Calculated properties

Calculations on cubic TlLi3 in Fm-3m with PBEsol + Boltzmann transport with electron-phonon scattering (remark: the same calculation in r2SCAN missed its lab check on Hall coefficients for a constant mean free path) yield an initial slope dρ_H/dB of the ordinary Hall resistivity at 295 K (negative if electron-like) of 1.80 ×10⁻¹⁰ m³/C and a phonon-limited Hall mobility μH at 295 K of 12 cm2/V·s.
Calculations on orthorhombic Ba2NaO in Cmme (relaxed using the r2SCAN functional, a the shortest axis and b the longest) with LAK + Boltzmann transport with a constant mean free path (remark: the same calculation in r2SCAN missed its lab check; without dispersion, so weakly bound layers or chains may lie too far apart) yield a weak-field ordinary Hall coefficient at 295 K with the magnetic field along the a axis of 5.56 ×10⁻¹⁰ m³/C, a normal Hall coefficient at 295 K (low field along b, negative for n-type conduction) of -4.15 ×10⁻¹⁰ m³/C, an ordinary weak-field Hall coefficient at 295 K with the field along the c axis (negative for electron-like carriers) of -4.89 ×10⁻¹⁰ m³/C and a direction-averaged ordinary low-field Hall coefficient RH at 295 K (negative for electrons) of -1.16 ×10⁻¹⁰ m³/C.
With PBEsol + Boltzmann transport with a constant relaxation time, we obtain for orthorhombic In4PdSr in Cmcm (relaxed using the r2SCAN functional, a the shortest axis and b the longest) (remark: the same calculation in r2SCAN missed its lab check on Hall coefficients for a constant mean free path; a component's sign depends on the scattering that is assumed) a weak-field ordinary Hall coefficient at 295 K with the magnetic field along the a axis of 0.213 ×10⁻¹⁰ m³/C, a normal Hall coefficient at 295 K (low field along b, negative for n-type conduction) of 0.428 ×10⁻¹⁰ m³/C, an ordinary weak-field Hall coefficient at 295 K with the field along the c axis (negative for electron-like carriers) of 3.12 ×10⁻¹⁰ m³/C and a direction-averaged ordinary low-field Hall coefficient RH at 295 K (negative for electrons) of 1.25 ×10⁻¹⁰ m³/C.
With HSE06 + Boltzmann transport with a constant mean free path, we obtain for Sr3Rh8B6 in Fmmm (r2SCAN structure, axes a < b < c) (remark: the same calculation in r2SCAN missed its lab check) a weak-field ordinary Hall coefficient at 295 K with the magnetic field along the a axis of 9.16 ×10⁻¹⁰ m³/C, a normal Hall coefficient at 295 K (low field along b, negative for n-type conduction) of 5.05 ×10⁻¹⁰ m³/C, an ordinary weak-field Hall coefficient at 295 K with the field along the c axis (negative for electron-like carriers) of 3.73 ×10⁻¹⁰ m³/C and a direction-averaged ordinary low-field Hall coefficient RH at 295 K (negative for electrons) of 5.98 ×10⁻¹⁰ m³/C.
With HSE06 + Boltzmann transport with a constant relaxation time, we obtain for cubic Pd6Ca5Ge6 in Im-3m (structure optimized with r2SCAN) (remark: the same calculation in r2SCAN missed its lab check on Hall coefficients for a constant mean free path; the mean Hall coefficient's sign depends on the scattering that is assumed) an initial slope dρ_H/dB of the ordinary Hall resistivity at 295 K (negative if electron-like) of 0.200 ×10⁻¹⁰ m³/C.
Calculations on hexagonal Al3Hf4 in P6/mmm (structure optimized with r2SCAN) with HSE06 + Boltzmann transport with a constant mean free path (remark: the same calculation in r2SCAN missed its lab check; the mean Hall coefficient's sign depends on the scattering that is assumed; so anisotropic that a polycrystal's value can lie far from the mean) yield a weak-field ordinary Hall coefficient at 295 K with the magnetic field along the a axis of 5.42 ×10⁻¹⁰ m³/C, an ordinary weak-field Hall coefficient at 295 K with the field along the c axis (negative for electron-like carriers) of -29.5 ×10⁻¹⁰ m³/C and a direction-averaged ordinary low-field Hall coefficient RH at 295 K (negative for electrons) of -6.22 ×10⁻¹⁰ m³/C.
Calculations on hexagonal NiZr2P2 in P63/mmc (structure optimized with r2SCAN) with PBEsol + Boltzmann transport with a constant relaxation time (remark: the same calculation in r2SCAN missed its lab check on Hall coefficients for a constant mean free path) yield a weak-field ordinary Hall coefficient at 295 K with the magnetic field along the a axis of -26.1 ×10⁻¹⁰ m³/C, an ordinary weak-field Hall coefficient at 295 K with the field along the c axis (negative for electron-like carriers) of -23.7 ×10⁻¹⁰ m³/C and a direction-averaged ordinary low-field Hall coefficient RH at 295 K (negative for electrons) of -25.3 ×10⁻¹⁰ m³/C.
With LAK + Boltzmann transport with a constant relaxation time, we obtain for SrNiSi3 in I4mm (r2SCAN structure) (remark: the same calculation in r2SCAN missed its lab check on Hall coefficients for a constant mean free path) a weak-field ordinary Hall coefficient at 295 K with the magnetic field along the a axis of 2.12 ×10⁻¹⁰ m³/C, an ordinary weak-field Hall coefficient at 295 K with the field along the c axis (negative for electron-like carriers) of 2.35 ×10⁻¹⁰ m³/C and a direction-averaged ordinary low-field Hall coefficient RH at 295 K (negative for electrons) of 2.19 ×10⁻¹⁰ m³/C.